DFT results

crystal & symmetry & case & method & remark & result \\
\hline
aqueous oxidation of the Si-H bond of Si(OSiH3)2(SiH3)-H (a cluster model of silicon's native oxide) by peracetic acid & - & explicit solvation by 3 extra waters, 1 molar etchant, oxidation in more than one elementary step & ωB97M-V/C-PCM//B3LYP-D4 & this method missed its lab check; the change with temperature is unreliable & log10 of the Eyring rate per bond in s⁻¹ (80 °C, 1 mol/L of etchant) -5.9 \\
a single Ru adatom on Cu(100) with Ni in a quarter of its top layer & - & - & DFT-PBEsol & not checked against measurements; the added element's arrangement is assumed & hopping diffusion barrier in the easiest direction 1.301 eV; barrier for exchange with a surface atom 0.689 eV \\
tungstenite (WS2) & P63/mmc, No. 194 & erbium replacing tungsten (Er_W), dopant-favourable growth limit, (Δμ_Er, Δμ_W) = (-5.88, -2.68) eV with respect to the elements & r2SCAN+rVV10 with HSE06 band edges & an unsure finite-size correction; the guest's 4f shell is frozen; not checked against measurements & formation energy with Fermi level at valence band top (charge -3) 6.35 eV \\
interstitial O in amorphous In-Zn oxide (In:Zn = 1:1) & - & mean over sites & DFT-HSE06 & a learned potential made the glass; not checked against measurements, and a related check on crystals missed; the RPA puts such levels lower in energy & transition level below conduction band (0/-2) 0.56 eV \\